Computed values

Within r²SCAN+U, BaCa2CuFe2O7 [No. 123] is found to have a site magnetic moment (max.) of 3.77 μB, a saturation magnetisation μ_0M_s of 0.00 T and a min(E_non-FM) − E_FM of -316 meV per magnetic atom.
MgHfMn2 [No. 1] was studied in r²SCAN (remark: the magnetic order is undecided), where its site magnetic moment (max.) equals 3.63 μB, its saturation magnetisation μ_0M_s equals 0.02 T, its magnitude of the spin polarisation P at the Fermi energy equals 18 % and its min(E_non-FM) − E_FM equals -143 meV per magnetic atom.